Calculated properties

HSE predicts that a near-interface Si vacancy in SiO<sub>2</sub>/Si(111) (0.9 Å into Si from interface 1, site bonded to 1 O and 3 Si) (remark: one site in one model; the carrier is trapped on other atoms nearby; its rebonding leaves an atom further out short of a bond) has a closest Si–Si distance across the vacancy at charge -1 of 2.54 Å and a largest atomic Hirshfeld spin population, on Si, charge state -1 of 0.43 μB.